DFT results

[r2SCAN+rVV10] CsScGeCl6 (space group F-43m): mass density = 2.86 g/cm3, formation energy ΔE_cp relative to the most competing phases = 96 meV atom⁻¹, cohesive energy of the solid = 3.80 eV/atom
[r2SCAN+rVV10] Na5Li2P5O16 (space group C2/c): mass density = 2.61 g/cm3, formation energy ΔE_cp relative to the most competing phases = 44 meV atom⁻¹, cohesive energy of the solid = 5.01 eV/atom